DFT results

Within LC-ωPBE-D3(BJ)/SMD//B3LYP-D4, Ga–O bond scission in aqueous Ga(OH)2(H2O)-OGa(OH)2(H2O), a molecular model of Ga2O3, by H2O with the aid of NH3 (microsolvated by 3 additional H2O, c(etchant) = 1 mol/L, bond hydrolysis) (remark: this method missed its lab check; includes the metal's uptake of water; the metal may hold too few waters; forms with a further bridge, which can be much lower, were left out) is found to have a reactant-complex free energy at 25 °C, referenced to the free reactants of -24.7 kJ mol⁻¹, a ΔG‡ (Ga–O cleavage, 25 °C, vs. separated reactants) of 9.3 kJ mol⁻¹ and a Gibbs free energy change from the separated reactants to the product complex at 25 °C of -13.3 kJ mol⁻¹.

the aqueous cleavage of the Si-Si bond of Si(SiH3)F2-SiH3 (a cluster model of silicon) by HF (1 further explicit water, etchant at 1 mol/L, direct path with no adduct) was studied in ωB97M-V/C-PCM//B3LYP-D4 (remark: this method missed its lab check), where its reactant-complex free energy at 25 °C, referenced to the free reactants equals 25.2 kJ mol⁻¹, its Gibbs energy of activation Δ‡G at 25 °C referenced to the separated reactants (Si–F bond making, Si–Si bond breaking, 2 hydrogen transfers) equals 137.0 kJ mol⁻¹ and its Gibbs free energy change from the separated reactants to the product complex at 25 °C equals -106.9 kJ mol⁻¹.

Within PBE0-D3(BJ)/SMD//B3LYP-D4, the attack of aqueous HF, accompanied by HCl, that breaks the Si–Si bond of the Si cluster model Si(OH)3-SiH3 (associative mechanism, 3 additional explicit waters, preformed etchant complex at 1 mol/L) (remark: this method missed its lab check) is found to have a reactant-complex free energy at 25 °C, referenced to the free reactants of 12.5 kJ mol⁻¹, a free energy of TS1 (Si–F formation with H transfer) relative to the isolated reactants at 25 °C of 65.5 kJ mol⁻¹, a Gibbs free energy change for forming the intermediate adduct from the separated reactants at 25 °C of 45.3 kJ mol⁻¹, a ΔG‡ of TS2 for Si–Si scission with 2 H transfers at 25 °C, measured from the separated reactants of 95.7 kJ mol⁻¹ and a Gibbs free energy change from the separated reactants to the product complex at 25 °C of -99.5 kJ mol⁻¹.

Within DLPNO-CCSD(T)/CBS//B3LYP-D4 plus ωB97M-V/SMD solvation, aqueous Si-O scission with F⁻ as the etching species (Si(OSiH3)F2-OSiH3 cluster for SiO2) (with 3 extra explicit water molecules and 1 M etchant, via an associative route) (remark: this method missed its lab check) is found to have a reactant-complex free energy at 25 °C, referenced to the free reactants of 22.1 kJ mol⁻¹, a Gibbs free energy of the first intermediate (adduct) relative to the separated reactants at 25 °C of -4.1 kJ mol⁻¹, a G(TS2) − ΣG(isolated reactants) for the Si–O bond-forming step at 25 °C of 22.0 kJ mol⁻¹, a free energy of intermediate 2 (an adduct) with respect to the isolated reactants at 25 °C of 20.2 kJ mol⁻¹, a ΔG(separated reactants → TS3) at 25 °C with 3 H transfers in TS3 of 70.3 kJ mol⁻¹ and a relative Gibbs energy of intermediate 3 (adduct, 25 °C, separated reactants = 0) of 44.7 kJ mol⁻¹.

the aqueous oxidation of the Si-H bond of Si(OH)-H on an edge of a ten-atom cage cut from silicon and capped with H, as on a (100) face (a cluster model of silicon) by peracetic acid (3 further explicit waters, etchant at 1 mol/L, multistep oxidation) was studied in ωB97M-V/SMD//B3LYP-D4 (remark: this method missed its lab check), where its reactant-complex free energy at 25 °C, referenced to the free reactants equals 16.4 kJ mol⁻¹, its Gibbs free energy of the first transition state (Si-O bond formation and 3 H transfers) relative to the separated reactants at 25 °C equals 69.7 kJ mol⁻¹, its Gibbs free energy change for forming the intermediate adduct from the separated reactants at 25 °C equals 33.9 kJ mol⁻¹, its Gibbs energy of the second transition state relative to the separated reactants (H-O forms, Si-H breaks, O-O breaks and 3 H transfers, 25 °C) equals 96.2 kJ/mol and its Gibbs free energy change from the separated reactants to the product complex at 25 °C equals -424.0 kJ mol⁻¹.

Within LC-ωPBE-D3(BJ)/SMD//B3LYP-D4, the reaction of TiF3–OTi(OH)3 (model compound for TiO2) with HF and the H3O⁺ ion that cleaves the Ti–O linkage in water (explicit solvation by 3 extra waters, 1 molar etchant in preassociated form, bond from metal to entering group formed first) (remark: this method missed its lab check; includes the metal's uptake of water; the metal may hold too few waters; forms with a further bridge, which can be much lower, were left out) is found to have a reactant-complex free energy at 25 °C, referenced to the free reactants of -30.9 kJ mol⁻¹, a free energy of TS1 (Ti–F formation with H transfer) relative to the isolated reactants at 25 °C of -14.0 kJ mol⁻¹, an intermediate free energy referenced to the free reactants (bond not yet broken, entering group other than water bonded to the metal, 25 °C) of -65.6 kJ mol⁻¹, a ΔG‡(TS2) with respect to the separated reactants for Ti–O bond scission at 25 °C of -31.6 kJ mol⁻¹ and a Gibbs free energy change from the separated reactants to the product complex at 25 °C of -45.4 kJ mol⁻¹.

the aqueous cleavage of the Si-O bond of Si(OH)3-OH by HF (no further explicit waters, etchant at 1 mol/L, associative path) was studied in ωB97M-V/C-PCM//B3LYP-D4 (remark: this method missed its lab check), where its reactant-complex free energy at 25 °C, referenced to the free reactants equals 5.2 kJ mol⁻¹, its free energy of TS1 (Si–F formation with H transfer) relative to the isolated reactants at 25 °C equals 99.3 kJ mol⁻¹, its Gibbs free energy change for forming the intermediate adduct from the separated reactants at 25 °C equals 8.1 kJ mol⁻¹ and its Gibbs free energy change from the separated reactants to the product complex at 25 °C equals -30.1 kJ mol⁻¹.

the H2O2-induced oxidation in water of the Ge–Si linkage in a Ge(SiH3)(OH)2–SiH3 cluster representing SiGe (1 M etchant, +2 explicit H2O, multi-step oxidation) was studied in PBE0-D3(BJ)/SMD//B3LYP-D4 (remark: this method missed its lab check), where its reactant-complex free energy at 25 °C, referenced to the free reactants equals 10.9 kJ mol⁻¹, its Gibbs free energy of the first intermediate (bond intact) relative to the separated reactants at 25 °C equals 76.7 kJ mol⁻¹, its Gibbs energy of the second intermediate relative to the separated reactants (with the bond whole, 25 °C) equals 66.7 kJ/mol, its Gibbs energy of the third transition state relative to the separated reactants (Ge-O forms, Ge-Si breaks, O-O breaks and 3 H transfers, 25 °C) equals 79.7 kJ/mol and its Gibbs free energy change from the separated reactants to the product complex at 25 °C equals -425.6 kJ mol⁻¹.